Calculated properties

Crystal & Space group & Case & Functional & Result & expt. \\
\hline
L21 Co$_2$MnGa & - & - & DFT (PBEsol) & a-axis lattice constant 5.656 angstrom; mass per unit volume 8.905 g/cm3; ⟨d$_{NN}$⟩ 2.449 angstrom & a = 5.77 Å (L21, 298 K) \\
Ba3ZrTi2O9 & Amm2 & +1% biaxial strain in the (001) plane & DFT (PBEsol) & a-axis lattice constant 4.103 angstrom; lattice constant b 5.764 angstrom; c 17.01 angstrom; mass per unit volume 6.131 g/cm3; ⟨d$_{NN}$⟩ 2.146 angstrom; shortest bond length from Ti to its first coordination sphere 1.930 angstrom & - \\